- ErAuAg (I4mm): WC net moment 0.8 μB/atom